B-type yttrium oxide, substitutional scandium on the yttrium site (site 1 of 3), 1-in-18 replacement by HSE06 hybrid DFT -> calculated largest gap near EF 5.625 eV, calculated HOMO-LUMO gap 5.625 eV [lab value: undoped Y2O3 (Ia-3): band gap = 5.6 eV (approximate value)]
RuCo2NiAl4 (P4/mmm), substitutional palladium on the ruthenium site, 1-in-4 replacement by HSE06 hybrid DFT -> ΔE_sub 0.10 eV
polar orthorhombic hafnium oxide (Pca21) by GW (G0W0 from r²SCAN) -> calculated largest gap near EF 6.181 eV, calculated HOMO-LUMO gap 6.181 eV [lab value: HfO2 (phase not stated): band gap = 5.5 eV]
(11-20) MgSnCoF6 surface (P312), d_slab = 5.3 Å by r2SCAN meta-GGA -> maximum atom-resolved spin moment 2.606 Bohr magnetons
VCrIrSi (F-43m), (110) surface, 8.2 Å film by r2SCAN meta-GGA (remark: doubtful: it includes the strain energy of another functional's geometry) -> surface energy per unit area 2.12 J m⁻²
Fe5Co6Si (Immm) by DFT (PBEsol) (remark: without LO-TO splitting) -> maximum zone-center phonon frequency (no LO-TO splitting) 342 cm⁻¹
NaMgCuF6 (P312), neutral F vacancy, 27-atom cell by HISS (remark: doubtful) -> calculated largest gap near EF 3.329 eV
Ni3Pd3C2 (C2) by DFT-LDA (remark: doubtful: it includes the strain energy of another functional's geometry) -> formation energy 0.14 eV/atom